{"formula": "tetragonal CsPbCl3", "xc": "r²SCAN+rVV10", "net spin moment [Bohr magnetons per atom]": 0.0}
{"formula": "NaHoIn6", "sg": "P4/mmm", "xc": "r²SCAN", "remark": "4f moments left out", "net spin moment [Bohr magnetons per atom]": 0.0}
{"formula": "fluorite CaF2", "xc": "HSE06", "net spin moment [Bohr magnetons per atom]": 0.0}
{"formula": "NiPt3Be2", "sg": "Cmcm", "xc": "r²SCAN", "net spin moment [Bohr magnetons per atom]": 0.0}
{"formula": "Y2Mo10Rh3", "sg": "I4/mmm", "xc": "PBEsol", "net spin moment [Bohr magnetons per atom]": 0.0}
{"formula": "Ca2TiGeN4", "sg": "I-4", "xc": "r²SCAN", "net spin moment [Bohr magnetons per atom]": 0.0}
{"formula": "Sr3Al2Si4", "sg": "P-3m1", "xc": "PBE", "net spin moment [Bohr magnetons per atom]": 0.0}
{"formula": "titanite-type CaGe2O5", "sg": "C2/c", "xc": "r²SCAN+rVV10", "net spin moment [Bohr magnetons per atom]": 0.0}
{"formula": "CsIO3", "sg": "R3m", "xc": "r²SCAN+rVV10", "net spin moment [Bohr magnetons per atom]": 0.0}
{"formula": "KAgI2", "sg": "Cmc21", "xc": "r²SCAN+rVV10", "net spin moment [Bohr magnetons per atom]": 0.0}
{"formula": "Mg2Zr", "sg": "P4/nmm", "xc": "r²SCAN", "remark": "the magnetic order is undecided", "net spin moment [Bohr magnetons per atom]": 0.0}
{"formula": "LuCrB4", "sg": "Cmmm", "xc": "r²SCAN", "net spin moment [Bohr magnetons per atom]": 0.0}
{"formula": "K3NaGe4", "sg": "Cmcm", "xc": "r²SCAN", "net spin moment [Bohr magnetons per atom]": 0.0}
{"formula": "Ca2Pt", "sg": "Fm-3m", "xc": "r²SCAN+rVV10", "net spin moment [Bohr magnetons per atom]": 0.0}
{"formula": "Li3LuF6", "sg": "C2", "xc": "r²SCAN+rVV10", "net spin moment [Bohr magnetons per atom]": 0.0}
{"formula": "MgCN2", "sg": "R3m", "xc": "r²SCAN", "net spin moment [Bohr magnetons per atom]": 0.0}